gas-phase reaction Pd(MeCp)(allyl) → Pd(MeCp) + allyl by PBE0-D3(BJ) => smallest Pd-C interatomic distance to the leaving ligand in the reactant 2.066 angstrom, d_max(Pd-C) to the leaving ligand in the reactant 2.122 angstrom, total Wiberg-Mayer bond order to the leaving ligand 1.32, Bader charge of the leaving ligand in the reactant -0.08 e, electronic bond dissociation energy without fragment relaxation 357 kJ/mol
gas-phase reaction Pd(allyl)2 → Pd(allyl) + allyl by PBE0-D3(BJ) => smallest Pd-C interatomic distance to the leaving ligand in the reactant 2.126 angstrom, d_max(Pd-C) to the leaving ligand in the reactant 2.170 angstrom, total Wiberg-Mayer bond order to the leaving ligand 0.99, Bader charge of the leaving ligand in the reactant -0.16 e, electronic bond dissociation energy without fragment relaxation 341 kJ/mol